DFT results

formula  space group  theory  remark  E$_{mix}$ (ref. Ag$_{2}$Te and Ag$_{2}$Se, both P212121) [meV atom⁻¹]
triclinic Ag$_{8}$TeSe$_{3}$  P1  B3LYP  doubtful: it includes the strain energy of another functional's geometry  3.396